First-principles data

With r2SCAN, we obtain for V3W (Immm, orthorhombic) a wavelength at the reflectance minimum of 420 nm and a reflectance at the local minimum of the reflection spectrum of 52 %.